Simulation summary

According to ωB97M-V//ωB97X-D3(BJ), gaseous AlMe(CH2Ph) (name: (benzyl)(methyl)aluminium) (remark: not checked against measurements) has an adiabatic ionization energy (the cation is rearranged) of 5.60 eV.

At the optB88-vdW//rev-vdW-DF2 level, conversion of one Mo(CH2CHCHCH2)3(g) with 12 H2O(g) to Mo(s), releasing 12 CO(g) and 21 H2(g) (remark: this method missed its lab check, putting depositions too far uphill) shows an electronic reaction energy of 17.80 eV, a reaction free energy with each gas at 1 bar (200 °C) of 0.74 eV, a reaction free energy with each gas at 1 bar (300 °C) of -1.90 eV and a reaction free energy with each gas at 1 bar (400 °C) of -4.58 eV.